First-principles data

Within r²SCAN, HfTaNiSi3 (space group Amm2) is found to have a DOS within ~0.2 eV of EF of 0.467 states/eV per atom.

BaPdGe3 (space group Fmm2) was studied in PET-OMat-S (machine-learned potential), where its cell volume per atom equals 22.4 Å3/atom.

GaSnSb (space group P-3m1) was studied in GGA-PBEsol, where its DOS within ~0.2 eV of EF equals 0.051 states/eV per atom.

Within HSE06, YZnIn5 (space group P4/mmm) is found to have a theoretical band gap of 0.00 eV.

Within GGA-PBEsol, SnGeSSe (space group Pmmn) (pressurized to 0.5 GPa) is found to have a cell volume per atom of 22.4 Å3/atom.

Mn4Ru2AlGa5 (space group I4mm) was studied in optB88-vdW (remark: not the ground state; doubtful: it includes the strain energy of another functional's geometry), where its ΔHf equals -0.12 eV per atom.

WSCl4 (space group P-1) (at 1 GPa) was studied in HSE06+D3(BJ), where its theoretical Eg (direct) equals 2.675 eV.

AlBP2 (space group P-4m2) (pressurized to 12 GPa) was studied in r²SCAN, where its dilatation ΔV/V equals -8.305 %.